HSE06@PBE gives monoclinic Si2GeN4 (space group No. 11) (-2% uniaxial strain parallel to [010]) a calculated VBM–CBM gap of 5.32 eV.
MACE-MPA-0 (machine-learned potential) gives hexagonal Ti3Co3Ge2Si (space group No. 189) a min. optical phonon freq. at Γ (imag. as negative) of 80.92 cm⁻¹.
optB88-vdW predicts that tetragonal Cd2SSe (space group No. 123) has a formation energy of -0.60 eV/atom.
GGA-PBE predicts that rhombohedral In2GaAlAs4 (space group No. 160) has a volume per atom of 26.6 A^3/atom.
r²SCAN gives cubic Ba2LuVO6 (space group No. 225) a calculated k-mesh bandgap (can be wider than the actual bandgap, values under 0.1 eV given as 0) of 1.65 eV.
GGA-PBEsol gives an atomically thin sheet of ZrSnSe4 (lattice fixed to that of TiSnSe4) a work function Φ of 5.66 eV.
As measured, BP (F-43m) has an electronic permittivity of 8.6 (zincblende) and a refractive index of 3.32 (at 488 nm, 298 K, Brewster angle). GGA-PBE predicts that c-BP has a mean clamped-ion dielectric constant of 9.159, a zero-frequency electronic refractive index (directional average) of 3.026 and a ne − no of 0.000.
revPBE predicts that hexagonal CrNbVN3 (space group No. 174) has a net magnetic moment μ of 0.23 μB/atom.